Simulation summary

r2SCAN predicts that Cs4PrDy2BiSeS7 in P3m1, #156 (remark: 4f moments left out) has a net moment of 0.00 μB/atom.